Computed values

compound & symmetry & functional & remark & formation energy [eV/atom] & measured \\
\hline
AgPd$_2$AuIn$_2$ & P3m1, No. 156 & DFT-LDA & doubtful: it includes the strain energy of another functional's geometry & -0.3 & - \\
Tl$_4$AgAlH$_8$ & Cmmm, No. 65 & PET-MAD-S 1.6 (machine-learned potential) & - & 0.4 & - \\
PbCaSn2O6 & P4/mmm & PW91 & doubtful: it includes the strain energy of another functional's geometry & -1.8 & - \\
PtPdSi2 & Pmc21 & rSCAN & doubtful: it includes the strain energy of another functional's geometry & -0.6 & - \\
Ti$_2$NiCN$_2$ & P3m1, No. 156 & GGA-PBEsol & - & -0.9 & - \\
Ru$_2$Ge$_3$ & P-3m1, No. 164 & GGA-PBE & - & -0.1 & - \\
Hf$_3$ZrCP$_3$ & Amm2, No. 38 & GGA-PBE & - & -1.2 & - \\
TiSnNbTe6 & Cm & rev-vdW-DF2 & doubtful: it includes the strain energy of another functional's geometry & -0.4 & - \\
GaAlB2P4 & Pmm2 & SevenNet-l3i5 (machine-learned potential) & - & 0.2 & - \\
HfO2 & P42/nmc & SevenNet-0+D3(BJ) (machine-learned potential) & - & -3.6 & HfO2 (phase not stated): formation enthalpy = -271.5 kcal/mol (298 K) \\
WO$_3$ & Imma, No. 74 & GGA-PBE & doubtful: it includes the strain energy of another functional's geometry & -2.1 & WO3 (P21/c): formation enthalpy = -201.45 kcal/mol (298 K, yellow form) \\
K4MgCo3F12 & C2 & PBE+U & - & -2.9 & - \\
GeC4 & R3m & DFT-LDA & doubtful: it includes the strain energy of another functional's geometry & 0.8 & - \\
ThCr2Si2-type LaNi$_2$As$_2$ & - & MACE-MPA-0 (machine-learned potential) & - & -0.8 & - \\
Mn$_4$Zn$_3$Pd & Im-3m, No. 229 & AM05 & doubtful: it includes the strain energy of another functional's geometry & 0.1 & - \\
cubic SrHfO$_3$ & Pm-3m, No. 221 & DFT-LDA & - & -3.8 & SrHfO3 (Pnma): formation enthalpy = -426.26 kcal/mol (298 K) \\
La$_3$LiAu$_2$O$_6$ & C2/m, No. 12 & LAK & doubtful: it includes the strain energy of another functional's geometry & -2.7 & - \\
HfSi$_3$C$_4$ & P3m1, No. 156 & GGA-PBEsol & - & -0.1 & - \\
PtNi$_3$Ge$_4$ & R3, No. 146 & GGA-PBE & doubtful: it includes the strain energy of another functional's geometry & -0.1 & - \\
InAlNSb & R3m & PET-MAD-S 1.6 (machine-learned potential) & - & -0.1 & - \\
WMo & P4/mmm & RPBE & - & 0.0 & - \\
ordered Ga$_{0.5}$Al$_{0.5}$N & P3m1, No. 156 & GGA-PBE & - & -0.9 & - \\
Ca$_3$Hf$_3$Ge$_2$C$_2$ & P-4m2, No. 115 & PET-MAD-S 1.6 (machine-learned potential) & - & -0.3 & - \\
SnO$_2$ & I4/mmm, No. 139 & DFT-LDA & doubtful: it includes the strain energy of another functional's geometry & -1.2 & SnO2 (rutile, P42/mnm): formation enthalpy = -138.8 kcal/mol, or -2.006 eV/atom \\
Zr$_4$CN$_3$ & Pm-3m, No. 221 & GGA-PBEsol & - & -1.7 & - \\
ordered Ga$_{0.2}$In$_{0.8}$P$_{0.8}$As$_{0.2}$ & R3m, No. 160 & SCAN & doubtful: it includes the strain energy of another functional's geometry & -0.3 & - \\
VSe$_4$ & C2/c, No. 15 & r²SCAN+D3(BJ) & - & -0.5 & - \\
Ni$_7$Pd & Fm-3m, No. 225 & GGA-PBEsol & - & 0.0 & - \\
MnSnSe$_3$ & R3, No. 146 & r2SCAN meta-GGA & doubtful: it includes the strain energy of another functional's geometry & -0.5 & - \\
SrMnPbO$_4$ & P2$_1$2$_1$2$_1$, No. 19 & PBE+U & - & -2.1 & - \\
ordered GeS$_{1.5}$Te$_{0.5}$ & R-3m, No. 166 & GGA-PBEsol & - & -0.1 & - \\
In$_2$BAlN$_4$ & P3m1, No. 156 & DFT-LDA & doubtful: it includes the strain energy of another functional's geometry & -0.5 & - \\